DFT results

ordered Al0.75Ga0.25Sb [P-43m]
functional: PET-MAD-S 1.6+D3(BJ) (machine-learned potential)
AlSb–GaSb mixing energy (F-43m endmembers as reference): 4.212 meV/atom